At the DFT-HSE06 level, Fe4TiSi3 (space group P4/mmm) shows a computed widest gap near the Fermi level of 1.147 eV and a computed gap between filled and empty levels of 1.147 eV.
According to DFT (LDA), a PtPS(001) slab (space group No. 198) (t_film = 8.7 Å) has a work function of 5.41 eV.